monoclinic GaSe (C2/m); rVV10 (remark: without LO-TO splitting); highest-frequency Γ mode without LO–TO splitting 288 cm⁻¹ [measured: GaSe (ε, P-6m2): highest zone-centre phonon = 308 cm⁻¹ (298 K, A1' mode, Raman)]
tetragonal NaIn3P2Te2 (P-4m2), -3% biaxial strain parallel to (001); CHGNet 0.3.0+D3(BJ) (machine-learned potential) (remark: without LO-TO splitting); highest-frequency Γ mode without LO–TO splitting 270 cm⁻¹
Ta2W2Nb (I4mm); hybrid DFT (HSE06) (remark: without LO-TO splitting); highest-frequency Γ mode without LO–TO splitting 226 cm⁻¹
hexagonal YPtAs (P-6m2); vdW-DF2 (remark: without LO-TO splitting); highest-frequency Γ mode without LO–TO splitting 182 cm⁻¹